| Compound | Symmetry | System | Method | Remark | Result |
|---|---|---|---|---|---|
| bare Rh(111) | - | band of the skeletal bend at CH bonded to two C and Rh (the 2nd highest in wavenumber of 3 such; 2 modes per cell) at the reacting site before the step C5H5* + H* → CpH (earlier: CpH dissociates at a bond to H), 1.0 nm² cell | r²SCAN+rVV10 | not checked against measurements | surface-normal component of the infrared intensity per cell 0.0 km/mol |
| SiH3Cl* dissociation into SiH3* and Cl* on Si-terminated CoSi2(111) with 5.4 preadsorbed Co atoms per nm² | - | 1.12 nm² surface supercell | rev-vdW-DF2 | this method missed its lab check on clean surfaces' barriers; the barrier may be too low, as DFT didn't follow the whole path; it binds differently on the clean surface | transition-state destabilisation relative to the clean surface, both energies referenced to the gas (positive = less stable) -2.23 eV |
| the reaction SiH3Cl* → SiH3* + Cl* on Si-terminated tetragonal MoSi2(112) precovered with 6.5 Br per nm² | - | 1.24 nm² cell | RPBE//rev-vdW-DF2 | the surface itself rearranges; the layer has a lower arrangement that the search missed; the barrier may be too high, as the path starts above the reactants' lowest state; the layer rearranges into a higher form than its reference, and a lower one may exist; the reactant is unbound in this method, so this means little | transition-state energy relative to the adsorbed reactant 2.76 eV |
| thermal ALD of Cu on Cu(111) from [CuI]3, then HI, then H2 | - | doses: 10 Pa for 2 s then 100 Pa for 10 s then 100 Pa for 10 s, with 5 s purges | a mean-field microkinetic model on r²SCAN+rVV10//rev-vdW-DF2 (worse than guessing on published processes) | this model missed its lab check; growth may be false or begin too cold, as the functionals may put it too far downhill; no growth of Cu | net GPC (Cu, 100 °C) 0.00 atoms/nm²; net GPC (Cu, 200 °C) 0.00 atoms/nm²; net GPC (Cu, 300 °C) 0.078 atoms/nm² |
| wurtzite AlN | P63mc | Hf-on-Al substitution next to a Be-on-Al substitution (HfAl–BeAl), charge -1, spin 1/2, about C1 symmetry, nucleus: Hf with 5 N at 2.00 to 2.74 Å, part of the defect and with the most spin | DD-PBE0 on HSE06 geometries | - | net unpaired spin inside the atomic Voronoi polyhedron 0.390 electrons |
| bare, unpassivated (001) surface of the monoclinic polymorph of HfO2 | - | surface Hf atom (bonded to 6 O, and to O of the adsorbate; 1.1 Å below the adsorbate-free surface's top heavy atom) beside intact adsorbed N2O, θ = 0.95 nm⁻² | PBEsol ΔSCF on r²SCAN+rVV10 geometries | its lab check passed, but had no case like this; the surface is metastable, as it has a lower form; less sure for a transition metal in a compound | ΔEB(Hf 4f7/2) relative to the substrate line 0.17 eV |
| RhSi | Pnma | Ag diffusing by the vacancy mechanism, Si-site species + V_Si pair, cell setting b < a < c, chemical-potential range cut off by elemental precipitation or spontaneous vacancies, stability against other compounds not imposed | PBEsol on r²SCAN geometries | the same calculation in r2SCAN missed its lab check; diffusion in real samples may be far faster | diffusion activation energy at the equilibrium vacancy concentration under Rh-rich conditions 1.95 eV; diffusion activation energy at the equilibrium vacancy concentration under Si-rich conditions 3.72 eV |
| Si | Fd-3m | palladium interstitial at the Lomer edge dislocation, Burgers vector 1/2⟨110⟩, line along ⟨110⟩, glide plane (001), core structure: 5/7 ring, one defect per 15.4 Å of line | r²SCAN | this method missed its lab check; the crystal between the cell's cores is strongly sheared | Eb to the dislocation (Eb > 0 attractive), EF − E_VBM = 0.21 eV 0.95 eV; Eb to the dislocation (Eb > 0 attractive), EF − E_VBM = 0.54 eV 0.95 eV |